First-principles data

CeHPTc (P4/nmm) was studied in DFT-r2SCAN, where its free-carrier plasma frequency equals 2.42 eV, its root-mean-square Fermi velocity equals 2.21 ×10⁵ m/s, its electrical resistivity times electron MFP equals 21.6 ×10⁻¹⁶ Ω m², its lowest free-carrier plasma energy equals 1.52 eV, its highest plasma frequency ωp in any direction equals 2.76 eV and its ρ × λ (best axis) equals 17.7 ×10⁻¹⁶ Ω m². CuHfPtRh (Pmmm) was studied in DFT-r2SCAN, where its free-carrier plasma frequency equals 2.90 eV, its root-mean-square Fermi velocity equals 5.83 ×10⁵ m/s, its electrical resistivity times electron MFP equals 38.8 ×10⁻¹⁶ Ω m², its lowest free-carrier plasma energy equals 2.79 eV, its highest plasma frequency ωp in any direction equals 3.03 eV and its ρ × λ (best axis) equals 38.3 ×10⁻¹⁶ Ω m². Ba3Pd4Al7 (C2/m) was studied in DFT-r2SCAN, where its free-carrier plasma frequency equals 3.23 eV, its root-mean-square Fermi velocity equals 4.31 ×10⁵ m/s, its electrical resistivity times electron MFP equals 22.2 ×10⁻¹⁶ Ω m², its lowest free-carrier plasma energy equals 2.03 eV, its highest plasma frequency ωp in any direction equals 4.29 eV and its ρ × λ (best axis) equals 13.3 ×10⁻¹⁶ Ω m². CGa2Ru2Y (P4/mmm) was studied in DFT-r2SCAN, where its free-carrier plasma frequency equals 4.04 eV, its root-mean-square Fermi velocity equals 4.40 ×10⁵ m/s, its electrical resistivity times electron MFP equals 14.1 ×10⁻¹⁶ Ω m², its lowest free-carrier plasma energy equals 3.98 eV, its highest plasma frequency ωp in any direction equals 4.17 eV and its ρ × λ (best axis) equals 13.8 ×10⁻¹⁶ Ω m².